Computed values

Ir (space group Fd-3m) / WC / D(E) averaged from about 0.2 eV below to about 0.2 eV above EF: 1.748 states/eV per atom
ZrSr₂GeS₆ (space group P3̄m1) / PBE / enthalpy of formation: -1.3 eV per atom
BAlN₂ (space group P3m1) / PBEsol (remark: without LO-TO splitting) / highest-frequency Γ mode without LO–TO splitting: 1019 cm^-1
Mg3MnO4 (space group C2/m), -1.5% uniaxial strain along [001] / PET-OMat-S (machine-learned potential) / total energy per atom referenced to zero strain: 1.750 meV/atom / longitudinal stress in uniaxial tension (+) or compression (−): -3.755 GPa
Pb₄S₃Se (space group R3̄m), uniaxial strain ∥ [0001]: -1.6% / PET-MAD-S 1.6 (machine-learned potential) / volume: 27 Å^3/atom
rocksalt AgCl / r²SCAN / enthalpy of formation: -0.6 eV per atom; vs measured: formation enthalpy -127 kJ/mol (298.15 K)
Mg₃HgS₃Se (space group P3m1) / HSE06@PBE / theoretical direct band gap: 1.619 eV
hexagonal NiFeGe, +0.8% (112̄0) biaxial strain / PBE / D(E) averaged from about 0.2 eV below to about 0.2 eV above EF: 0.891 states/eV per atom / electron spin polarization in an energy window around EF: -51.39 % / maximum local spin moment: 2.326 μ_B / total energy per atom referenced to zero strain: -1.119 meV/atom / average in-plane stress (tensile positive): 0.064 GPa
Zn₉Co₂K (space group P6/mmm), at 3 gigapascals / r²SCAN (remark: doubtful: the cell's symmetry or starting geometry may have kept it from a lower structure) / change in cell volume: -5.484 %
AuK₂As (space group Cmcm), -2% (001) biaxial strain / GLLB-SC / effective mass of electrons: 0.39 m0
CsCl-type MoTa, [001], [110] shear strain component = +3.6% / LDA (VWN) / D(E) averaged from about 0.2 eV below to about 0.2 eV above EF: 0.579 states/eV per atom / avg. Fermi velocity vF: 8.116 10⁵ m/s
zincblende GaSb (space group F4̄3m), -1% (001) biaxial strain / PBE / total energy per atom referenced to zero strain: 1.577 meV/atom / average in-plane stress (tensile positive): -0.794 GPa